Simulation summary

Task: estimate the r²SCAN with HSE06's shift result for melt-quenched amorphous Ge–As–Se (35 at.% Ge, 35 at.% As and 30 at.% Se) (remark: a learned potential made the glass; this method failed a lab check: Tauc gap, between like materials).
Answer: computed Tauc gap 0.843 eV

Q: What does r²SCAN with HSE06's shift give for melt-quenched amorphous silicon aluminum tellurium oxide (Si/(Si+Al+Te) = 0.1, Al/(Si+Al+Te) = 0.07) (remark: a learned potential made the glass)?
A: The computed Tauc gap is 3.64 eV and the refractive index at 633 nm is 2.095.

Task: estimate the r²SCAN with HSE06's shift result for melt-quenched amorphous YZrHfOx (Y:Zr:Hf = 47:36:17) (remark: a learned potential made the glass).
Answer: computed Tauc gap 5.33 eV and refractive index at 633 nm 2.072

Task: estimate the r²SCAN with HSE06's shift result for melt-quenched amorphous hafnium titanium silicon oxide (Hf0.56Ti0.31Si0.13O2) (remark: a learned potential made the glass).
Answer: computed Tauc gap 4.39 eV and refractive index at 633 nm 2.093

Task: estimate the r²SCAN with HSE06's shift result for amorphous Si75Zr19P6 oxide (remark: a learned potential made the glass).
Answer: computed Tauc gap 6.06 eV and refractive index at 633 nm 1.566

Task: estimate the r²SCAN with HSE06's shift result for melt-quenched amorphous Ga–As–Te (11 at.% Ga, 50 at.% As and 39 at.% Te) (remark: a learned potential made the glass; this method failed a lab check: Tauc gap, between like materials).
Answer: computed Tauc gap 0.808 eV

Q: What does r²SCAN with HSE06's shift give for melt-quenched amorphous TaSiTeOx (Ta:Si:Te = 54:10:36) (remark: a learned potential made the glass)?
A: The computed Tauc gap is 4.11 eV and the refractive index at 633 nm is 2.061.

Q: What does r²SCAN with HSE06's shift give for melt-quenched amorphous Hf-Sr-Al-O-N (cation ratio Hf:Sr:Al = 75:19:6, N/(N+O) = 0.28) (remark: a learned potential made the glass)?
A: The computed Tauc gap is 3.83 eV and the refractive index at 633 nm is 2.170.